clean Cu(111) vs. methylated amorphous SiO2 as a proxy for SiOCH, with Si-CH3 and OH densities of 2.8 and 1.4 nm⁻², initial uptake of (2,4-dimethylpentadienyl)(ethylcyclopentadienyl)ruthenium after the inhibitor bis(dimethylamino)dimethylsilane (100 Pa; a full layer wherever it stays), precursor at 10 Pa
functional: transition-state theory on optB88-vdW//r2SCAN+rVV10 (no better than guessing on published processes)
remark: r2SCAN+rVV10 missed its lab check on sticking probabilities; first steps on ideal surfaces, not a film's selectivity; one patch of a glass that a learned potential made; the slab may have a lower form; this approach missed its lab check on selectivity; uptake on Cu(111) may be too high; uptake on SiOCH is rough
log10 of the uptake rate on Cu(111) over that on SiOCH (150 °C): 11.8
log10 of the uptake rate on Cu(111) over that on SiOCH (250 °C): 8.9
log10 of the uptake rate on Cu(111) over that on SiOCH (350 °C): 6.8

a-In–Ga–Zn–O with cation ratio In:Ga:Zn = 3:1:1, O atom (bonded to 2 In and 2 Zn; 2.66 Å from the defect) at an O vacancy (charge 0; the missing O was bonded to 1 In and 3 Zn; nearest metals In at 1.2 Å, Zn at 2.0 Å, Zn at 2.4 Å, Zn at 2.8 Å and Zn at 3.3 Å)
functional: HSE06 on r2SCAN geometries
remark: such values missed their lab check; a learned potential made the glass
quadrupole coupling C_Q of ¹⁷O: 4.08 MHz

3C polytype of SiC (F-43m) with antimony substituting for 3.7% of the silicon at a dopant density of 1.8×10²¹ cm⁻³, periodic array of neutral dopants, at the undoped r2SCAN lattice, no spin-orbit coupling
functional: HSE06 on r2SCAN geometries
remark: not checked against measurements
dopant scattering potential for electrons (rms matrix element times cell volume, between states 0.96 Å⁻¹ apart and 0.89 eV from the band edge): 5 eV Å³

Al (aluminum) in Fm-3m, cleavage along a (111) plane decorated with H interstitials, 4.84 H per nm² or 1 per 3 primitive cells of the plane, neutral cell, cut between atomic planes 2.30 Å apart
functional: r²SCAN
traction (at a rigid opening of 0.25 Å): 9.04 GPa
traction (at a rigid opening of 0.45 Å): 10.6 GPa
traction (at a rigid opening of 0.65 Å): 9.57 GPa
traction (at a rigid opening of 0.9 Å): 7.64 GPa
traction (at a rigid opening of 1.4 Å): 4.66 GPa
traction (at a rigid opening of 2.2 Å): 2.18 GPa

borophosphosilicate glass with three B and two P to 14 Si (modelled as Si28B6P4O75), one NO molecule, at one cell's lowest site, centred 3.02 Å from the nearest atom of the undisturbed glass, closest contact N to O 2.90 Å, at rest
functional: r2SCAN+rVV10
remark: the glass is a bond-switching model; the search can miss sites where the gas takes an electron or reacts
Bader charge of the molecule: -0.01 e
share of the free molecule's spin that stays on it: 0.97
bond length in the molecule: 1.166 Å
largest displacement of an atom of the glass: 0.05 Å
strain energy of the glass: 0.00 eV

wurtzite ZnO with Mg on 50% of the cation sites, with the dopants confined to every second basal plane, stress-free, Zn24Mg24O48 cell, lowest unconstrained path found for polarization reversal in 48 formula units
functional: r2SCAN+rVV10
remark: not checked against measurements; its saddle is one of uniform reversal
switching barrier: 33.2 meV per formula unit

H3O⁺-mediated Si–N bond hydrolysis in Si(OH)3–N(CH3)2 (SiCN cluster model) in aqueous solution, 3 further explicit waters, etchant at 1 mol/L, associative path
functional: ωB97M-V/SMD//B3LYP-D4
remark: this method missed its lab check
Gibbs energy of the reactant complex relative to the separated reactants (25 °C): -26.3 kJ/mol
Gibbs energy of the first transition state relative to the separated reactants (Si-O forms, 25 °C): -16.3 kJ/mol
Gibbs energy of the intermediate relative to the separated reactants (adduct, 25 °C): -22.7 kJ/mol
Gibbs energy of the second transition state relative to the separated reactants (Si-N breaks and 4 H transfers, 25 °C): 4.4 kJ/mol
Gibbs energy of the product complex relative to the separated reactants (25 °C): -96.0 kJ/mol

a-Si3N4 with 4.3 F/nm² and 4.3 NH/nm², reaction HfCl4 → HfCl3* + Cl* (opening one of the surface's Si-N bonds), 1.16 nm² cell, gas at 10 Pa
functional: transition-state theory on HSE06-D3(BJ)//r2SCAN+rVV10
remark: r2SCAN+rVV10 missed its lab check on sticking probabilities; its edge-sharing tetrahedra may be unusually reactive; one patch of a glass that a learned potential made; the saddle covers only part of the step; the slab has a lower form; with estimated vibrations
log10 of the rate constant of the reaction from the adsorbed state in s⁻¹ (250 °C): -0.1

gas-phase reaction BH2OH → BHO + H2
functional: RPBE//PBE0-D3(BJ)
remark: the same calculation in ωB97M-V missed its lab check on main-group barriers
activation enthalpy at 298 K (one step): 202.7 kJ/mol

amorphous Si2N2O surface terminated with 1.7 NH2, 3.4 OH and 3.4 NH groups per nm², reaction O-H* + Hf(NMe2)4 → O-Hf(NMe2)3* + HNMe2 (with further changes of bonds; Hf(NMe2)4 = tetrakis(dimethylamido)hafnium), 1.18 nm² cell, gas at 10 Pa
functional: transition-state theory on rev-vdW-DF2//r2SCAN+rVV10
remark: this method missed its lab check on sticking probabilities; its edge-sharing tetrahedra may be unusually reactive; one patch of a glass that a learned potential made; the slab has a lower form; with estimated vibrations
log10 of the reaction probability per collision (250 °C): -4.5

the reaction Al(N(CH3)2)I* → AlI* + N(CH3)2* on Al-terminated Al3Ti(110)
functional: rev-vdW-DF2
remark: this method missed its lab check
activation barrier from the adsorbed reactant: 1.00 eV

face-centered cubic gold
functional: RPBE + Boltzmann transport with electron-phonon scattering
remark: the same calculation in r2SCAN missed its lab check on Hall coefficients for a constant mean free path
ordinary weak-field Hall coefficient at 295 K (negative if electron-like): -0.857 ×10⁻¹⁰ m³/C
phonon-limited Hall mobility at 295 K: 26 cm²/(V s)

amorphous In-Ga-Zn oxide (In:Ga:Zn = 4:2:3), Ga atom (neighbours O at 1.82, 1.85 and 1.92 Å; H at 1.60 Å; nearest metal Zn at 2.84 Å; 1.6 Å from the defect) at an O vacancy holding one H (charge -1; as H on metal; the missing O was bonded to 1 In, 1 Ga and 2 Zn; nearest metals Ga at 1.7 Å, Zn at 2.1 Å, In at 2.5 Å, Zn at 2.9 Å and Zn at 3.5 Å)
functional: LAK ΔSCF on r2SCAN geometries
remark: not checked against measurements; a learned potential made the glass; it may ionize in a larger cell; metals trap two of the electrons, and in HSE06 such forms are almost never as stable as charge +1; without the cell's charged background, about 0.2 eV higher per unit of positive charge
core-level Ga 2p binding-energy shift (relative to its element's mean in the defect-free film): 0.25 eV

CoAl/HfO2/CoAl capacitor (polar Pca2_1 (001) film, (110) electrodes, short-circuited), 8 cation planes thick, CsCl-type CoAl strained to fit the film, abrupt single-domain model, polarization counted from cubic fluorite, at the interface that the polarization points away from
functional: r2SCAN+rVV10
remark: not checked against measurements; the electrode is strained by up to 7.3%
distance from the film's outermost cations to the electrode's first plane: 2.83 Å
buckling of the electrode's first plane: 0.85 Å
Bader charge of the nearer half of the electrode: 4.71 e/nm²
mean Bader charge of the film's outermost O: -1.45 e
greatest height of the film's O beyond its outermost cations: 1.43 Å

W(CO)5 on Si-terminated tetragonal WSi2(112)
functional: optB88-vdW//rev-vdW-DF2
remark: the same calculation in rev-vdW-DF2 missed its lab check
formation energy (against W(s), CH4(g), H2O(g) and H2(g)): 7.88 eV

MoN (molybdenum mononitride) in Pnma, Mo vacancy migration, self-diffusion, axes b < c < a
functional: HSE06 on r2SCAN geometries
remark: not checked against measurements; the perfect host can distort, which makes this less sure; a lower path may be missing; a hybrid on so coarse a k-mesh is unreliable in a metal; activation energies built on it missed their lab check
migration barrier (in all three dimensions): 2.50 eV

a-In–Ga–Zn–O with cation ratio In:Ga:Zn = 1:1:2, Zn atom (neighbours O at 1.90, 2.03 and 2.03 Å; H at 1.68 Å; nearest metal In at 2.84 Å; 1.68 Å from the defect) at interstitial H (charge -1; as H on metal; nearest metals Zn at 1.7 Å, In at 2.0 Å, Zn at 2.5 Å, Ga at 3.1 Å and Zn at 3.1 Å)
functional: HSE06 ΔSCF on r2SCAN geometries
remark: not checked against measurements; a learned potential made the glass; usually not the lowest form at this charge; without the cell's charged background, about 0.2 eV higher per unit of positive charge
core-level Zn 2p binding-energy shift (relative to its element's mean in the defect-free film): -0.15 eV

the Σ3 (10-10) twin boundary in corundum Al2O3
functional: r²SCAN
remark: from thin grains and few k-points, so it can be tenths of an eV off
calculated band gap: 6.59 eV

gas-phase dissociative electron attachment e⁻ + MeNH2 → NHMe⁻ + H, parent molecule: methylamine
functional: r2SCAN-D4//ωB97X-D3(BJ)
remark: not checked against measurements
thermochemical threshold energy at 0 K: 3.72 eV

reaction CH2* + O* → CH* + OH* on the Ni(111) surface
functional: optB88-vdW//rev-vdW-DF2
remark: not checked against measurements
reaction energy (each species adsorbed separately): -0.17 eV

Ruddlesden-Popper Sr3Ti2O7 with 1 La for Sr and 1 Na for Sr in 2 formula units, lowest arrangement found, stress-free, space group P1, the ideal Ruddlesden-Popper cell's axes a ≤ b
functional: LDA
remark: not checked against measurements; the cell is polar, so this may be a frozen ferroelectric's response; includes local shifts around the defects
ionic polarization from formal charges: 6.9 μC/cm²

4H-silicon carbide in P6_3mc, migration of the Ga interstitial, path: the lowest for long-range travel within one plane, charge +1
functional: r²SCAN
remark: a rival form or path lies close; it may have changed its form; not checked against measurements
migration barrier at -2% biaxial strain in the (001) plane: 1.796 eV

dissociation of adsorbed SiFN(CH3)2 into SiN(CH3)2* and F* on Si-terminated Mo3Si(110)
functional: optB88-vdW//rev-vdW-DF2
remark: not checked against measurements
reaction energy (each species adsorbed separately): 0.46 eV

substitutional O at the N site in an amorphous HfO2 stack between TaN(001) electrodes, in the electrode's outer plane at interface 1, at a site bonded to 1 Hf + 5 Ta, 8.0×10¹³ per cm²
functional: HSE06
remark: one site in one model
Bader charge of the O atom: -1.45 e

short-circuited capacitor of tetragonal P4mm BaTiO3(001) with VN(001) electrodes, 17 cation planes thick, ending in BaO, rock-salt VN strained to fit the film, abrupt single-domain model, planes counted from the interface that the polarization points away from
functional: r2SCAN+rVV10
remark: not checked against measurements
density of states at the Fermi level in cation plane 7: 0.0029 per eV per cation
density of states at the Fermi level in cation plane 8: 0.17 per eV per cation
density of states at the Fermi level in cation plane 9: 0.0018 per eV per cation
density of states at the Fermi level in cation plane 10: 0.11 per eV per cation
density of states at the Fermi level in cation plane 11: 0.0013 per eV per cation
density of states at the Fermi level in cation plane 12: 0.098 per eV per cation

HCOOH* → CHOH* + O* on Rh(111) precovered with 3.0 CH2CHCH2/nm², 1.01 nm² cell
functional: harmonic transition-state theory on RPBE//rev-vdW-DF2
remark: the reactant is unbound in this method, so this means little
log10 of the forward rate constant in s⁻¹ (200 °C): 0.5
log10 of the forward rate constant in s⁻¹ (300 °C): 2.6
log10 of the forward rate constant in s⁻¹ (400 °C): 4.1

nitrogen substituting for oxygen in amorphous InGaZnO4 generated with a cooling rate of 3 K/ps, at an O site originally bonded to Ga at 1.85 Å, Zn at 2.03 Å, Zn at 2.07 Å, Zn at 2.09 Å
functional: DD-PBE0
remark: a learned potential made the glass; not checked against measurements, and a related check on crystals missed; one site in one model
reaction energy of filling the O vacancy (negative if favourable) (from ½N2, charge 0 when empty and -1 when filled, Fermi level at the conduction band minimum): -0.82 eV
reaction energy of filling the O vacancy (negative if favourable) (from ½N2, charge +2 when empty and -1 when filled, Fermi level at the conduction band minimum): -1.21 eV

gas-phase reaction SbH2(iBu) → SbH3 + Me2C=CH2
functional: CCSD(T)//PBE0-D3(BJ)
remark: not checked against measurements
reaction enthalpy at 298 K: 82.5 kJ/mol

the reaction Ti(CH3CH(CH3)O)* + H* → Ti* + CH3CH(CH3)OH* on Al-terminated γ-TiAl(110)
functional: harmonic transition-state theory on r2SCAN+rVV10//rev-vdW-DF2
remark: the same calculation in rev-vdW-DF2 missed its lab check on barriers; the energy of spin polarization is rev-vdW-DF2's; the saddle is only one stage's, and another may be higher; DFT didn't follow the whole path; the slab's lower magnetic state isn't used
log10 of the forward rate constant in s⁻¹ (200 °C, per site at unit coverages): -13.6
log10 of the forward rate constant in s⁻¹ (300 °C, per site at unit coverages): -8.8
log10 of the forward rate constant in s⁻¹ (400 °C, per site at unit coverages): -5.4
log10 of the backward rate constant in s⁻¹ (300 °C, per site at unit coverages): 9.0

Co–CH2CHCH2 bond cleavage in adsorbed Co(CH2CHCH2), giving Co* + CH2CHCH2*, on Co/Si-terminated CoSi(100)
functional: harmonic transition-state theory on rev-vdW-DF2
remark: this method missed its lab check on barriers; DFT didn't follow the whole path
log10 of the forward rate constant in s⁻¹ (200 °C): -0.2
log10 of the forward rate constant in s⁻¹ (300 °C): 2.1
log10 of the forward rate constant in s⁻¹ (400 °C): 3.6
log10 of the backward rate constant in s⁻¹ (300 °C, per site at unit coverages): 7.6

bare Si(001)-2×1, band of the scissor of SiH2 bonded to Ge and Si (one mode per cell) at the reacting site after the step Si2H6(g) → Si2H5* + H* (at neighbouring atoms of two dimers in one row (bare Si and bare Ge)), 2.4 nm² cell
functional: PBEsol
remark: the product may have lower forms
harmonic wavenumber: 845 cm-1

amorphous Al2O3 on the (11-20) surface of ZnO, O atom (bonded to 1 Al at 1.77 Å and 2 Zn at 1.96 to 1.97 Å; 0.6 Å into the ZnO from the interface) in a stack
functional: PBEsol ΔSCF on HSE06 geometries
remark: atoms' shifts narrowly missed their lab check; one small model of the interface
core-level O 1s binding-energy shift (relative to the mean line inside the ZnO): -0.03 eV
initial-state part of the O 1s shift (relative to the mean line inside the ZnO): -0.44 eV
final-state (screening) part of the O 1s shift (relative to the mean line inside the ZnO): 0.41 eV